{"formula": "Si(100)-2×1 passivated with one OH/H pair per dimer, OH aligned along one side of the row, after OH-to-Cl exchange at 3.4 nm⁻²", "case": "recoil ejection of SiCl from the surface, individual trajectory after a 10.19 eV surface-normal kick toward the vacuum on SiCl as a whole, linked to the slab by 3 Si–Si bonds, its Si located 1.95 Å below the uppermost atom, 1.18 nm² cell at 0 K", "xc": "r²SCAN molecular dynamics", "Δz of SiCl at 109.17 fs [Å]": 3.50, "Δz of SiCl at 139.97 fs [Å]": 4.02}